Simulation summary

compound, symmetry, case, method, remark, result
Sc2V2GeSi, P4mm, -, MGGAC, -, average DOS within approximately ±0.4 eV of the Fermi level 0.630 states/eV per atom; near-EF spin polarization 11.22 %; largest atomic spin magnetic moment 0.241 μB
Ge1 Si6, "I41/amd, #141", "Ga_Si (site 1 of 3), x_Ga = 8.33%", r2SCAN, -, cell parameter a 3.862 Å; unit-cell parameter c 38.91 Å; average distance from the dopant site to its 4 nearest neighbors 2.442 Å; relative variation of the volume per atom 1.172 %
Ba4 Br4 Ge1, "C2/m, #12", -, HSE06, -, smallest interatomic separation 3.202 Å
C3 Ge3 Si4 Sn2, "P1, #1", "neutral V_C (next to 3 Si), pure-element reservoirs, 24-atom supercell", PET-OMat-S (machine-learned potential), -, formation energy -1.12 eV
Ca2 Pd3 Sb4, "I4/mmm, #139", "neutral Sb_Pd (site 3 of 3), pure-element reservoirs, 36-atom supercell", MACE-MPA-0 (machine-learned potential), -, formation energy 2.19 eV
Ni2AuAgSn4, C2/m, "(010) surface, 8.2 Å film", HSE06, doubtful: it includes the strain energy of another functional's geometry, surface energy σ 1.04 J/m^2
Mo4GaS8, F-43m, "Se substituting for S (3-fold site), 12.5% Se", HSE12s, -, total spin magnetic moment of the cell 1 μB; largest atomic spin magnetic moment 0.264 μB
Cu1 Fe2 Pt3, "P4/mmm, #123", -, PBEsol, -, magnetization M 1.10 μB/atom